According to r2SCAN+rVV10, the etch step SOCl2(g) → Cl (on 1 Si) + SOCl (on 1 Si) (SOCl2 breaking its S-Cl bond) on clean Si(100)-p(2×2) surface with buckled dimers (in-plane cell area of 1.18 nm²) (remark: its k-points omit Γ, so the gap may be too wide) has a highest occupied level of the slab relative to the vacuum level before reaction of -5.35 eV and an E_LUMO (slab, before reaction, vs. vacuum) of -4.90 eV.